Simulation summary

Task: estimate the HSE06 ΔSCF on r²SCAN+rVV10 geometries result for a surface Hf atom (bonded to 6 O; 0.9 Å below the adsorbate-free surface's top heavy atom) beside intact adsorbed Ru(EtCp)2 on pristine monoclinic HfO2(001) (coverage 0.95 per nm²) (remark: its lab check passed, but had no case like this; the surface is metastable, as it has a lower form; partly dissociated, with a bond stretched by over 18%; a bond of the surface opens; less sure, as electrons probably drifted into a level that the hole pulls down; less sure for a transition metal in a compound).
Answer: core-level Hf 4f7/2 binding-energy shift (relative to the substrate's own line) -0.09 eV